First-principles data

Formula & Symmetry & System & Functional & Work function [eV] \\
\hline
ordered Ta$_{0.2}$Nb$_{0.8}$Ru & P4/m & (101) surface plane, 11.2 Å slab & HSE06 & 3.75 \\